Computed values

| compound | symmetry | system | theory | remark | result |
|---|---|---|---|---|---|
| bixbyite In$_{2}$O$_{3}$ | Ia-3 | magnesium–magnesium defect pair (MgIn–MgIn), charge -1, spin 1/2, on the In site with 6 O at a mean 2.18 Å and the In site with 6 O at a mean 2.19 Å, about C1 symmetry, nucleus: In with 6 O at 2.14 to 2.24 Å, 4.69 Å from the atom with the most spin | DD-PBE0 on HSE06 geometries | this charge is never the stable one | NQCC of ¹¹⁵In -84.5 MHz; Voronoi spin population of the atom 0.001 electrons |
| InGaZnO4 | P2/m | N on O's site next to N on O's site, Ga and Zn ordered in rows, charge +1, spin 1/2, on the O site with 2 Ga and 2 Zn at a mean 1.99 Å and the O site with 2 Ga and 2 Zn at a mean 1.99 Å, about C2h symmetry, nucleus: In with 6 O at 2.17 to 2.22 Å, 5.34 Å from the atom with the most spin, mean of 4 alike | HSE | - | NQCC of ¹¹⁵In 135 MHz; asymmetry parameter η 0.40; Voronoi spin population of the atom 0.000 electrons |
| monoclinic HfO2 | P21/c | In on Hf's site next to interstitial Li, charge +1, spin 1/2, about C1 symmetry, nucleus: In with 7 O at 2.11 to 2.46 Å and 1 Li at 2.36 Å, part of the defect, 4.44 Å from the atom with the most spin | DD-PBE0 on HSE06 geometries | - | NQCC of ¹¹⁵In 179 MHz; Voronoi spin population of the atom 0.004 electrons |